Simulation summary

Formula & Space group & Method & Nearest-neighbour Ti–Ti distance [Å] & Minimum titanium–tungsten bond distance d_min [Å] & Minimum titanium–tin bond distance d_min [Å] \\
\hline
Sn₂WTi₅ & I4/mmm & DFT (r2SCAN) & 2.78 & 2.78 & 2.90 \\